r²SCAN predicts that YIr2PdB (space group No. 123) has a nearest neighbours (Ir–B) of 2.09 Å, a nearest neighbours (Pd–B) of 2.15 Å and a nearest neighbours (Y–Pd) of 2.96 Å.
r²SCAN predicts that HgZn2O3 (space group Fdd2) has a nearest neighbours (Zn–O) of 1.95 Å and a nearest neighbours (Hg–O) of 2.24 Å.
r²SCAN gives Ra2ZnTeO6 (space group No. 225) a nearest neighbours (Te–O) of 1.96 Å, a nearest neighbours (Zn–O) of 2.18 Å and a nearest neighbours (Ra–O) of 2.93 Å.
r²SCAN gives AgPdO(AsO4) (space group No. 15) a nearest neighbours (As–O) of 1.71 Å, a nearest neighbours (Pd–O) of 1.98 Å and a nearest neighbours (Ag–O) of 2.15 Å.
r²SCAN+rVV10 predicts that C10H9N3O2 (space group No. 2) has a nearest neighbours (C–H) of 1.08 Å, a nearest neighbours (O–N) of 1.23 Å, a nearest neighbours (C–C) of 1.33 Å, a nearest neighbours (C–N) of 1.33 Å and a nearest neighbours (N–N) of 1.35 Å.
r²SCAN+rVV10 gives TlPb2Cl6 (space group No. 136) a nearest neighbours (Tl–Cl) of 2.81 Å and a nearest neighbours (Pb–Cl) of 2.84 Å.
r²SCAN predicts that NiSn (space group No. 55) has a nearest neighbours (Ni–Sn) of 2.52 Å and a nearest neighbours (Ni–Ni) of 2.59 Å.
r²SCAN predicts that La4Ir3 (space group R-3m) has a nearest neighbours (La–Ir) of 3.03 Å.
r²SCAN predicts that Ni2Pt3Cu4 (space group No. 12) has a nearest neighbours (Ni–Ni) of 2.51 Å, a nearest neighbours (Cu–Cu) of 2.52 Å, a nearest neighbours (Ni–Pt) of 2.56 Å and a nearest neighbours (Pt–Cu) of 2.61 Å.
r²SCAN gives HfTiCSe (space group No. 186) a nearest neighbours (Ti–C) of 2.21 Å, a nearest neighbours (Hf–C) of 2.28 Å and a nearest neighbours (Ti–Se) of 2.65 Å.
r²SCAN gives Ba2IrN2 (space group No. 139) a nearest neighbours (Ir–N) of 1.83 Å and a nearest neighbours (Ba–N) of 2.78 Å.
r²SCAN+rVV10 gives LiSnI4 (space group No. 12) a nearest neighbours (Li–I) of 2.94 Å and a nearest neighbours (Sn–I) of 2.96 Å.
r²SCAN predicts that Pd7GaTe2 (space group I4/mmm) has a nearest neighbours (Pd–Te) of 2.69 Å, a nearest neighbours (Pd–Ga) of 2.72 Å and a nearest neighbours (Pd–Pd) of 2.72 Å.
r²SCAN+U predicts that Fe9Ti3O16 (space group No. 2) has a nearest neighbours (Ti–O) of 1.83 Å and a nearest neighbours (Fe–O) of 1.88 Å.
r²SCAN predicts that AuAsP2O8 (space group C2/m) has a nearest neighbours (P–O) of 1.48 Å, a nearest neighbours (As–O) of 1.80 Å and a nearest neighbours (Au–O) of 2.01 Å.
r²SCAN predicts that La2AgAl7 (space group No. 99) has a nearest neighbours (Ag–Al) of 2.54 Å, a nearest neighbours (Al–Al) of 2.55 Å and a nearest neighbours (La–Al) of 3.28 Å.
r²SCAN gives BaPtPuO6 (space group No. 163) a nearest neighbours (Pt–O) of 2.02 Å, a nearest neighbours (Pu–O) of 2.08 Å and a nearest neighbours (Ba–O) of 2.67 Å.
r²SCAN gives CuPdPt2O6 (space group No. 65) a nearest neighbours (Pd–O) of 1.96 Å, a nearest neighbours (Pt–O) of 2.00 Å and a nearest neighbours (Cu–O) of 2.13 Å.
r²SCAN predicts that Ba2PbO3 (space group P-1) has a nearest neighbours (Pb–O) of 2.17 Å and a nearest neighbours (Ba–O) of 2.49 Å.
r²SCAN gives Sr4Pt2Zn3 (space group No. 12) a nearest neighbours (Pt–Zn) of 2.57 Å and a nearest neighbours (Sr–Pt) of 3.04 Å.
r²SCAN+rVV10 predicts that RbMgAlSb2 (space group No. 12) has a nearest neighbours (Al–Sb) of 2.69 Å, a nearest neighbours (Mg–Sb) of 2.80 Å and a nearest neighbours (Rb–Sb) of 3.73 Å.
r²SCAN gives YbNi4Ga (space group No. 65) a nearest neighbours (Ni–Ni) of 2.42 Å, a nearest neighbours (Ni–Ga) of 2.44 Å and a nearest neighbours (Yb–Ni) of 2.77 Å.
r²SCAN predicts that CaIn6Bi (space group No. 65) has a nearest neighbours (In–In) of 3.00 Å, a nearest neighbours (In–Bi) of 3.19 Å and a nearest neighbours (Ca–In) of 3.30 Å.
r²SCAN+rVV10 predicts that C2H8N8O6 (space group No. 2) has a nearest neighbours (H–O) of 1.01 Å, a nearest neighbours (H–N) of 1.03 Å, a nearest neighbours (O–N) of 1.24 Å, a nearest neighbours (N–N) of 1.30 Å and a nearest neighbours (C–N) of 1.35 Å.